Simulation summary

We ran DFT-LDA on the polar Pca2₁ phase of Hf0.5Zr0.5O2 with 6.25 cat.% Al and compensating vacancies on 1.56% of O sites ((001) film, -3% biaxial strain, Hf15Zr15Al2O63 SQS cell, single domain, axis 1 = long axis, axis 3 ∥ P (fluorite reference)) (remark: not checked against measurements) and found that its elastic stiffness C44 is 78 GPa, its elastic stiffness C55 is 86 GPa and its elastic stiffness C66 is 135 GPa.